Within rev-vdW-DF2, the band of the bend of OH bonded to Si (mixed with the Si-O stretch of OH bonded to Si; one mode per cell) at the reacting site after the step O-MoCl4* + H2S → O-MoCl3(SH)* + HCl (earlier: MoCl5 binds at O-H and loses Cl as HCl) on low-cristobalite SiO$_{2}$(101) (single-silanol coverage: 4.9 nm⁻²) (cell area 1.6 nm²) (remark: such values missed their lab check in r2SCAN+rVV10; the product may have lower forms) is found to have a harmonic wavenumber of 971 1/cm.

Interstitial nitrogen in VSi$_{2}$ (vanadium disilicide) (P6$_{2}$22) (NH$_{3}$ and H$_{2}$ partial pressures of 1 bar each, compound formation neglected) was studied in RPBE on rescaled r2SCAN geometries (remark: not checked against measurements), where its base-10 logarithm of the solid solubility of nitrogen at 100 °C in atoms per matrix atom equals -34.6, its base-10 logarithm of the solid solubility of nitrogen at 400 °C in atoms per matrix atom equals -18.8 and its base-10 logarithm of the solid solubility of nitrogen at 800 °C in atoms per matrix atom equals -11.2.